Computed values

Formula  Symmetry  Case  Theory  Result
beta-Ge3N4  P63/m  (0001) surface, 4.7 Å film  HSE06@PBE  theoretical smallest valence-to-conduction band gap at the same k-point 1.372 eV
MgCdZn$_{4}$O$_{6}$  R3, rhombohedral  -  PBEsol  hole eff. mass (directional harmonic avg.) 0.480 mₑ; mixing energy relative to MgZn$_{2}$O$_{3}$ and CdZn$_{2}$O$_{3}$ in the R3 structure -1.957 meV/atom